DFT results

AMSET (r²SCAN's bands fitted to HSE06's, with spin-orbit coupling) predicts that GaO (gallium monoxide) in Pbca, orthorhombic (temperature: 300, bands: hse06, carriers: electrons, doping: 19) has a Seebeck coefficient with 10¹⁹ electrons per cm³ at 300 K by AMSET of -139 μV/K, a peak power factor with electrons at 300 K by AMSET of 3.9 μW/(cm K²), a peak power factor with electrons at 300 K by AMSET along the best axis of 5.8 μW/(cm K²), a ratio of the best axis's peak power factor with electrons at 300 K by AMSET to the worst axis's at that doping of 1.9 and a peak figure of merit with electrons at 300 K for an assumed lattice of 0.10. AMSET without the carriers' screening of phonons (r²SCAN's bands fitted to HSE06's, with spin-orbit coupling) predicts that CuTeCl<sub>5</sub> in P4/n, tetragonal (temperature: 300, bands: hse06, carriers: electrons, doping: 19) has a Seebeck coefficient with 10¹⁹ electrons per cm³ at 300 K by AMSET of -282 μV/K, a peak power factor with electrons at 300 K by AMSET of 4.0 μW/(cm K²), a peak power factor with electrons at 300 K by AMSET along the best axis of 12.0 μW/(cm K²), a ratio of the best axis's peak power factor with electrons at 300 K by AMSET to the worst axis's at that doping of 46.3 and a peak figure of merit with electrons at 300 K for an assumed lattice of 0.10. AMSET (r²SCAN's bands fitted to HSE06's, with spin-orbit coupling) predicts that LiNbO3-type zinc metastannate (temperature: 300, bands: hse06, carriers: electrons, doping: 19) has a Seebeck coefficient with 10¹⁹ electrons per cm³ at 300 K by AMSET of -107 μV/K, a peak power factor with electrons at 300 K by AMSET of 3.2 μW/(cm K²), a peak power factor with electrons at 300 K by AMSET along the best axis of 3.3 μW/(cm K²), a ratio of the best axis's peak power factor with electrons at 300 K by AMSET to the worst axis's at that doping of 1.0 and a peak figure of merit with electrons at 300 K for an assumed lattice of 0.08. AMSET without the carriers' screening of phonons (r²SCAN's bands fitted to HSE06's, with spin-orbit coupling) gives Cu<sub>9</sub>Sc<sub>5</sub>Se<sub>12</sub> in P31m, trigonal (temperature: 300, bands: hse06, carriers: electrons, doping: 19) a Seebeck coefficient with 10¹⁹ electrons per cm³ at 300 K by AMSET of -377 μV/K, a peak power factor with electrons at 300 K by AMSET of 12.3 μW/(cm K²), a peak power factor with electrons at 300 K by AMSET along the best axis of 18.2 μW/(cm K²), a ratio of the best axis's peak power factor with electrons at 300 K by AMSET to the worst axis's at that doping of 21.8 and a peak figure of merit with electrons at 300 K for an assumed lattice of 0.30. AMSET without the carriers' screening of phonons (r²SCAN's bands fitted to HSE06's, with spin-orbit coupling) gives LaCo<sub>4</sub>Sn<sub>3</sub>Sb<sub>9</sub> in R3, rhombohedral (temperature: 300, bands: hse06, carriers: electrons, doping: 19) a Seebeck coefficient with 10¹⁹ electrons per cm³ at 300 K by AMSET of -349 μV/K, a peak power factor with electrons at 300 K by AMSET of 72.3 μW/(cm K²), a peak power factor with electrons at 300 K by AMSET along the best axis of 73.3 μW/(cm K²), a ratio of the best axis's peak power factor with electrons at 300 K by AMSET to the worst axis's at that doping of 1.0 and a peak figure of merit with electrons at 300 K for an assumed lattice of 0.97.